First-principles data

Calculations on ordered CaAl0.5Ga0.5AsO (Cm, monoclinic) with HISS (remark: doubtful: it includes the strain energy of another functional's geometry) yield an enthalpy of mixing ΔH_mix from the P63mc end members CaAlAsO and CaGaAsO of 1.002 meV per atom.